Relaxed structures from a DFT study of the reaction IrCl(CO)3* → IrCl(CO)2* + CO* on Ir(111) precovered with 5.8 NH per nm²

They can include metastable forms and reference structures, such as a clean host or a free molecule. Learned potentials proposed many of the starting structures, and made any amorphous part.

A slab (H6Ir96N6), relaxed in rev-vdW-DF2 with the first 64 atoms held:
108
Lattice="10.9144 0 0 -5.4572 9.4522 0 0 0 30" pbc="T T F"
Ir 1.364 0.788 6
Ir 4.093 0.788 6
Ir 6.822 0.788 6
Ir 9.55 0.788 6
Ir 0 3.151 6
Ir 2.729 3.151 6
Ir 5.457 3.151 6
Ir 8.186 3.151 6
Ir -1.364 5.514 6
Ir 1.364 5.514 6
Ir 4.093 5.514 6
Ir 6.822 5.514 6
Ir -2.729 7.877 6
Ir 0 7.877 6
Ir 2.729 7.877 6
Ir 5.457 7.877 6
Ir 0 0 8.228
Ir 2.729 0 8.228
Ir 5.457 0 8.228
Ir 8.186 0 8.228
Ir -1.364 2.363 8.228
Ir 1.364 2.363 8.228
Ir 4.093 2.363 8.228
Ir 6.822 2.363 8.228
Ir -2.729 4.726 8.228
Ir 0 4.726 8.228
Ir 2.729 4.726 8.228
Ir 5.457 4.726 8.228
Ir -4.093 7.089 8.228
Ir -1.364 7.089 8.228
Ir 1.364 7.089 8.228
Ir 4.093 7.089 8.228
Ir 0 1.575 10.456
Ir 2.729 1.575 10.456
Ir 5.457 1.575 10.456
Ir 8.186 1.575 10.456
Ir -1.364 3.938 10.456
Ir 1.364 3.938 10.456
Ir 4.093 3.938 10.456
Ir 6.822 3.938 10.456
Ir -2.729 6.301 10.456
Ir 0 6.301 10.456
Ir 2.729 6.301 10.456
Ir 5.457 6.301 10.456
Ir -4.093 8.665 10.456
Ir -1.364 8.665 10.456
Ir 1.364 8.665 10.456
Ir 4.093 8.665 10.456
Ir 1.364 0.788 12.684
Ir 4.093 0.788 12.684
Ir 6.822 0.788 12.684
Ir 9.55 0.788 12.684
Ir 0 3.151 12.684
Ir 2.729 3.151 12.684
Ir 5.457 3.151 12.684
Ir 8.186 3.151 12.684
Ir -1.364 5.514 12.684
Ir 1.364 5.514 12.684
Ir 4.093 5.514 12.684
Ir 6.822 5.514 12.684
Ir -2.729 7.877 12.684
Ir 0 7.877 12.684
Ir 2.729 7.877 12.684
Ir 5.457 7.877 12.684
Ir 1.366 2.348 14.899
Ir 4.104 2.351 14.902
Ir 6.827 2.356 14.928
Ir 9.545 2.359 14.916
Ir -2.724 4.732 14.878
Ir -0.013 4.721 14.888
Ir 2.733 4.722 14.885
Ir 5.474 4.726 14.912
Ir -4.083 7.083 14.891
Ir -1.371 7.096 14.915
Ir 1.364 7.106 14.891
Ir 4.105 7.1 14.896
Ir -5.446 9.444 14.914
Ir -2.74 9.443 14.912
Ir -0.01 9.445 14.91
Ir 2.743 9.447 14.895
Ir -1.324 3.947 17.139
Ir 1.369 3.921 17.063
Ir 4.083 3.982 17.067
Ir 6.806 3.953 17.121
Ir 5.396 6.234 17.14
Ir 0.083 6.285 17.063
Ir 2.691 6.272 17.068
Ir 0.085 1.621 17.151
Ir 2.68 1.638 17.15
Ir 5.467 1.645 17.223
Ir 8.2 1.577 17.189
Ir -2.683 6.238 17.213
Ir -1.334 8.636 17.24
Ir 1.367 8.577 17.165
Ir 4.073 8.611 17.237
Ir -4.088 8.65 17.27
N 6.826 0.723 18.402
N 9.638 0.844 18.396
N 4.036 0.874 18.398
N 8.191 4.616 18.433
N 5.419 7.741 18.445
N -2.681 7.803 18.46
H 6.836 0.745 19.427
H 9.619 0.848 19.421
H 4.04 0.88 19.423
H 8.196 4.61 19.458
H 5.399 7.743 19.47
H -2.671 7.793 19.486
